Simulation summary

Task: estimate the r2SCAN result for Au2CoSc8 (C2/m).
Answer: elastic modulus c46 2.6 GPa

Task: estimate the r2SCAN result for AlAuCr4S8 (F-43m).
Answer: elastic modulus c11 143 GPa, elastic modulus c12 74.4 GPa and elastic modulus c44 44.5 GPa

Task: estimate the r2SCAN result for AgF6Pt (P-1).
Answer: elastic modulus c44 22.6 GPa, elastic modulus c55 16.2 GPa, elastic modulus c66 15.0 GPa, elastic modulus c14 11.2 GPa, elastic modulus c15 8.0 GPa and elastic modulus c16 -0.4 GPa

Task: estimate the r2SCAN result for MoPd5Cu4 (P4/mmm).
Answer: elastic modulus c11 272 GPa, elastic modulus c12 128 GPa, elastic modulus c13 171 GPa, elastic modulus c33 205 GPa, elastic modulus c44 111 GPa and elastic modulus c66 62.6 GPa